Simulation summary

The (001) surface of orthorhombic PtSi (No. 62) (d_slab = 8.9 Å) was studied in LDA (remark: doubtful: it includes the strain energy of another functional's geometry), where its surface formation energy equals 1.83 J/m².

The (100) surface of HfNb2Ga2 (No. 127) (d_slab = 14.0 Å) was studied in r2SCAN, where its surface formation energy equals 2.64 J/m².

The (001) surface of Ta2Mo3 (No. 123) (d_slab = 8.0 Å) was studied in MACE-MPA-0 (machine-learned potential), where its surface formation energy equals 3.68 J/m².

The (010) surface of Ag2ClBr (Fmm2) (17.7 Å film) was studied in WC (remark: doubtful: it includes the strain energy of another functional's geometry), where its surface formation energy equals 0.11 J/m².

The (110) surface of NbRuNiAl (F-43m) (10.7 Å film) was studied in PBEsol, where its surface formation energy equals 2.12 J/m².

Within HSE06, the (101) surface of Ti3Sb (No. 140) (d_slab = 7.0 Å) (remark: doubtful: it includes the strain energy of another functional's geometry) is found to have a surface formation energy of 1.64 J/m².

The (100) surface of TiCoGeSi (Pmn21) (7.6 Å film) was studied in SevenNet-0 (machine-learned potential), where its surface formation energy equals 1.12 J/m².

The (110) surface of Cr2Rh3Zn (No. 123) (d_slab = 8.5 Å) was studied in r2SCAN (remark: doubtful), where its surface formation energy equals 1.92 J/m².

The (001) surface of Mn6FeCo5 (No. 71) (d_slab = 5.9 Å) was studied in r2SCAN (remark: doubtful), where its surface formation energy equals 2.52 J/m².

The (100) surface of CoPt3Ni2 (No. 12) (d_slab = 12.9 Å) was studied in PBEsol, where its surface formation energy equals 1.93 J/m².

Within r2SCAN+D3(BJ), the (110) surface of Li2SiO3 (No. 36) (d_slab = 14.0 Å) (remark: doubtful: it includes the strain energy of another functional's geometry) is found to have a surface formation energy of 1.30 J/m².

Within LDA, the (11-20) surface of IrRhNi2Al4 (No. 166) (d_slab = 10.4 Å) (remark: doubtful: it includes the strain energy of another functional's geometry) is found to have a surface formation energy of 1.82 J/m².